compound  space group  functional  remark  ΔE_mix vs. Pnma CaHfTe3 and Pnma CaZrTe3 [meV per atom]
ordered CaHf0.5Zr0.5Te3  P2_1/c  HSE06  doubtful: it includes the strain energy of another functional's geometry  -0.297